DFT results

Q: What does r2SCAN + SOC give for p-type transport in BaAl₂Ti₂O₈ (P-3)?
A: The Seebeck coefficient at 300 K (doping 1e+18 per cm³) is 783 μV/K, the Seebeck coefficient at 300 K (doping 1e+19 per cm³) is 584 μV/K, the Seebeck coefficient at 300 K (doping 1e+20 per cm³) is 387 μV/K and the Seebeck coefficient at 300 K (doping 1e+21 per cm³) is 196 μV/K.

Q: What does r2SCAN + SOC give for p-type transport in MgTa₂S₄ (Imm2) (remark: The undoped crystal's own electrons and holes change the coefficient by 10 μV/K or more up to 10¹⁸ per cm³ at 300 K, up to 10¹⁹ at 600 K and up to 10²⁰ at 900 K, and the second set's often at heavier doping and lower temperature too. Those values, of which some even have their sign reversed, hang on the gap, and on giving electrons and holes the same relaxation time. r2SCAN usually makes a gap too narrow. HSE06 gives these bands a gap of 0.48 eV)?
A: The Seebeck coefficient at 600 K (doping 1e+18 per cm³) is -42 μV/K, the Seebeck coefficient at 600 K (doping 1e+19 per cm³) is 174 μV/K, the Seebeck coefficient at 600 K (doping 1e+20 per cm³) is 156 μV/K and the Seebeck coefficient at 600 K (doping 1e+21 per cm³) is 62 μV/K.